DFT results

alpha-Al2O3, calcium dopant on an aluminum site neighboring a chlorine dopant on an oxygen site, charge +1, spin 1/2, about C1 symmetry, nucleus: O with 4 Al at 1.87 to 2.22 Å and 1 O at 2.09 Å, with the most spin; HSE06; N_p↑ − N_p↓ in the atom's PAW sphere 0.447 electrons